r2SCAN+SOC gives negative charge carriers (e⁻) in rhombohedral LaMg3Sb3 (space group R-3, no. 148) (remark: The undoped crystal's own electrons and holes change the coefficient by 10 μV/K or more up to 10¹⁸ per cm³ at 900 K, and the second set's often at heavier doping and lower temperature too. Those values hang on the gap, and on giving electrons and holes the same relaxation time. r2SCAN usually makes a gap too narrow. HSE06 gives these bands a gap of 0.97 eV) a thermopower at 600 K for a doping level of 1e+18 cm⁻³ of -685 μV K⁻¹, a thermopower at 600 K for a doping level of 1e+19 cm⁻³ of -487 μV K⁻¹, a thermopower at 600 K for a doping level of 1e+20 cm⁻³ of -289 μV K⁻¹ and a thermopower at 600 K for a doping level of 1e+21 cm⁻³ of -98 μV K⁻¹.
r2SCAN+SOC predicts that negative charge carriers (e⁻) in half-Heusler lithium zinc antimonide (remark: The undoped crystal's own electrons and holes change the coefficient by 10 μV/K or more up to 10¹⁸ per cm³ at 900 K, and the second set's often at heavier doping and lower temperature too. Those values hang on the gap, and on giving electrons and holes the same relaxation time. r2SCAN usually makes a gap too narrow. HSE06 gives these bands a gap of 1.17 eV) has a thermopower at 600 K for a doping level of 1e+18 cm⁻³ of -664 μV K⁻¹, a thermopower at 600 K for a doping level of 1e+19 cm⁻³ of -466 μV K⁻¹, a thermopower at 600 K for a doping level of 1e+20 cm⁻³ of -275 μV K⁻¹ and a thermopower at 600 K for a doping level of 1e+21 cm⁻³ of -124 μV K⁻¹.
HSE06+SOC gives electrons in YZn3N3 (space group P63/mmc) a thermopower at 600 K for a doping level of 1e+18 cm⁻³ of -376 μV K⁻¹, a thermopower at 600 K for a doping level of 1e+19 cm⁻³ of -190 μV K⁻¹ and a thermopower at 600 K for a doping level of 1e+20 cm⁻³ of -62 μV K⁻¹.
r2SCAN+SOC gives electrons in ZnBeTe2 (space group Pmn21) a thermopower at 600 K for a doping level of 1e+18 cm⁻³ of -661 μV K⁻¹, a thermopower at 600 K for a doping level of 1e+19 cm⁻³ of -464 μV K⁻¹, a thermopower at 600 K for a doping level of 1e+20 cm⁻³ of -271 μV K⁻¹ and a thermopower at 600 K for a doping level of 1e+21 cm⁻³ of -104 μV K⁻¹.
HSE06+SOC predicts that hole carriers in trigonal K3Nb3O6(BO3)2 (space group P31m, no. 157) has a thermopower at 600 K for a doping level of 1e+18 cm⁻³ of 854 μV K⁻¹, a thermopower at 600 K for a doping level of 1e+19 cm⁻³ of 655 μV K⁻¹, a thermopower at 600 K for a doping level of 1e+20 cm⁻³ of 458 μV K⁻¹ and a thermopower at 600 K for a doping level of 1e+21 cm⁻³ of 265 μV K⁻¹.
HSE06+SOC gives negative charge carriers (e⁻) in orthorhombic Ba2Ge5N8 (space group Pmn21, no. 31) a thermopower at 600 K for a doping level of 1e+18 cm⁻³ of -427 μV K⁻¹, a thermopower at 600 K for a doping level of 1e+19 cm⁻³ of -235 μV K⁻¹ and a thermopower at 600 K for a doping level of 1e+20 cm⁻³ of -84 μV K⁻¹.
HSE06+SOC gives negative charge carriers (e⁻) in rhombohedral Rb2Sn2O3 (space group R-3m, no. 166) a thermopower at 600 K for a doping level of 1e+18 cm⁻³ of -490 μV K⁻¹, a thermopower at 600 K for a doping level of 1e+19 cm⁻³ of -299 μV K⁻¹, a thermopower at 600 K for a doping level of 1e+20 cm⁻³ of -149 μV K⁻¹ and a thermopower at 600 K for a doping level of 1e+21 cm⁻³ of -56 μV K⁻¹.
HSE06+SOC predicts that negative charge carriers (e⁻) in orthorhombic In2AlN3 (space group Cmc21, no. 36) has a thermopower at 600 K for a doping level of 1e+18 cm⁻³ of -367 μV K⁻¹, a thermopower at 600 K for a doping level of 1e+19 cm⁻³ of -181 μV K⁻¹ and a thermopower at 600 K for a doping level of 1e+20 cm⁻³ of -57 μV K⁻¹.
r2SCAN+SOC predicts that negative charge carriers (e⁻) in monoclinic Zn2Ge2AsP3 (space group C2, no. 5) has a thermopower at 600 K for a doping level of 1e+18 cm⁻³ of -640 μV K⁻¹, a thermopower at 600 K for a doping level of 1e+19 cm⁻³ of -443 μV K⁻¹, a thermopower at 600 K for a doping level of 1e+20 cm⁻³ of -253 μV K⁻¹ and a thermopower at 600 K for a doping level of 1e+21 cm⁻³ of -106 μV K⁻¹.
HSE06+SOC predicts that negative charge carriers (e⁻) in monoclinic YBiO4 (space group C2/c, no. 15) has a thermopower at 600 K for a doping level of 1e+18 cm⁻³ of -464 μV K⁻¹, a thermopower at 600 K for a doping level of 1e+19 cm⁻³ of -270 μV K⁻¹ and a thermopower at 600 K for a doping level of 1e+20 cm⁻³ of -106 μV K⁻¹.
r2SCAN+SOC gives hole carriers in trigonal Na2GeTeO6 (space group P-31c, no. 163) (remark: The holes are so heavy that they may hop rather than move in bands, which the calculation assumes) a thermopower at 600 K for a doping level of 1e+18 cm⁻³ of 923 μV K⁻¹, a thermopower at 600 K for a doping level of 1e+19 cm⁻³ of 725 μV K⁻¹, a thermopower at 600 K for a doping level of 1e+20 cm⁻³ of 526 μV K⁻¹ and a thermopower at 600 K for a doping level of 1e+21 cm⁻³ of 328 μV K⁻¹.
HSE06+SOC gives holes in HgCd3Te4 (space group P-4m2) a thermopower at 600 K for a doping level of 1e+18 cm⁻³ of 545 μV K⁻¹, a thermopower at 600 K for a doping level of 1e+19 cm⁻³ of 348 μV K⁻¹, a thermopower at 600 K for a doping level of 1e+20 cm⁻³ of 164 μV K⁻¹ and a thermopower at 600 K for a doping level of 1e+21 cm⁻³ of 57 μV K⁻¹.